Computed values

- RuCoCu2Al6 (P3m1), neutral Al vacancy (site 4 of 6), 40-atom cell: GGA-PBEsol density of states within about 0.4 eV of the Fermi level 0.415 states/eV per atom
- Mo<sub>3</sub>VS<sub>3</sub>Te<sub>5</sub> (P1): optB88-vdW density of states within about 0.4 eV of the Fermi level 0.334 states/eV per atom